Computed values

| Formula | Space group | Theory | Calculated band gap [eV] |
|---|---|---|---|
| monoclinic ordered Hg0.5Cd0.25Zn0.25Se0.25S0.75 | P2_1 | HSE06 | 1.1 |